Simulation summary

LDA gives cubic V$_{4}$GeTe$_{8}$ in F$\bar{4}$3m (remark: doubtful: it includes the strain energy of another functional's geometry) a heat of formation of -0.27 eV per atom.